First-principles data

With HSE06-D3(BJ)//r²SCAN+rVV10, we obtain for the reaction (O)2Zr(NMe2)2* + H2O → (O)2Zr(NMe2)(OH)* + HNMe2 (co-reactant's ligand exchange; following O-H* + Zr(NMe2)4 → O-Zr(NMe2)3* + HNMe2 and then O-H* + O-Zr(NMe2)3* → (O)2Zr(NMe2)2* + HNMe2; the grafted Zr is bonded to two O and one OH of the surface) on OH-terminated amorphous SiO2 (4.1 OH nm⁻²) (periodic cell with a 1.45 nm² cross section) (remark: not checked against measurements; includes a rearrangement of the surface; one patch of a glass that a learned potential made) an adsorption energy before reaction (negative if bound) of -0.76 eV.